Task: estimate the PET-OMat-S (machine-learned potential) result for monoclinic F6 Fe1 Mg1 Sn1 [C2].
Answer: average volume per atom 14.7 Å³ per atom

Task: estimate the LMBJ result for Sc substituting for Ca (ScCa) in alpha-PbO2-type CaCl2 (1 out of 8).
Answer: net μ_spin per cell 1 μ_B and maximum local spin moment 0.838 μ_B

Task: estimate the r2SCAN result for Nb substituting for Ir in Ca4IrO6 [R-3c] (1 in 4) (remark: doubtful).
Answer: energy of substitution -6.70 eV

Task: estimate the MACE-MPA-0 (machine-learned potential) result for monoclinic Au2 Ga4 Sr3 [C2/m].
Answer: incompressibility 39 GPa

Q: What does r2SCAN give for As substituting for S (AsS) (site 4 of 7) in monoclinic Nb1 S7 Se1 W3 [Cm] (1 out of 14) (remark: doubtful: it includes the strain energy of another functional's geometry)?
A: The energy of substitution is 2.19 eV.

Q: What does PBEsol give for the (010) surface plane of double perovskite Sr2InReO6 (slab thickness = 8.6 Å)?
A: The E_surf is 1.25 J/m².

Task: estimate the r2SCAN result for orthorhombic Ir1 Ta1 [Pmma].
Answer: electronic DOS in a window of about ±0.4 eV centered on the Fermi energy 0.723 states/eV per atom

Q: What does rev-vdW-DF2 give for orthorhombic S2 Sb1 Sc4 [Cmcm]?
A: The electronic DOS in a window of about ±0.4 eV centered on the Fermi energy is 0.618 states/eV per atom.

Q: What does PET-OMat-S+D3(BJ) (machine-learned potential) give for Ga substituting for In (GaIn) (site 2 of 2) in monoclinic Al5 As5 In2 Sb2 [Cm] (1 out of 6)?
A: The energy of substitution is -0.27 eV.

Q: What does r2SCAN give for the (110) surface plane of cubic Al2 Ni1 Pt1 [Fm-3m] (slab thickness = 6.3 Å)?
A: The E_surf is 1.42 J/m².

Task: estimate the LDA result for Cu substituting for Au (CuAu) (8-fold site) in monoclinic Au8 Ba3 Sn3 [C2/m] (12.5% Cu-doped).
Answer: electronic DOS in a window of about ±0.4 eV centered on the Fermi energy 0.409 states/eV per atom

Q: What does r2SCAN give for Pt substituting for Pd (next to 3 Ir and 9 Pd) in Ir2Pd3 [R-3m] (1 in 21)?
A: The cell parameter a is 2.745 Å, the unit-cell parameter c is 33.53 Å, the average distance from the dopant site to its 12 nearest neighbors is 2.752 Å and the relative change in mean atomic volume is 0.075 %.

Q: What does r2SCAN give for Ru substituting for Ag (RuAg) (site 2 of 2) in monoclinic Ag2 O4 Si1 Zn1 [Pc] (25% Ru-doped) (remark: doubtful)?
A: The maximum local spin moment is 1.982 μ_B.

Q: What does r2SCAN give for H substituting for O (HO) (3-fold site) in monoclinic F1 O3 Se1 Y1 [P2_1/c] (1 out of 12)?
A: The energy of substitution is 4.48 eV.

Task: estimate the HSE06 result for Ga substituting for Zn (GaZn) in a sheet of S1 Se1 Sn1 Zn1 (1 out of 9) (remark: doubtful: the k-mesh, or the interpolation on it, may be too coarse).
Answer: net μ_spin per cell 1 μ_B

Q: What does r2SCAN give for the (11-20) surface plane of hexagonal Ag1 Al1 Zr1 [P6_3/mmc] (slab thickness = 4.5 Å)?
A: The workfunction is 4.32 eV.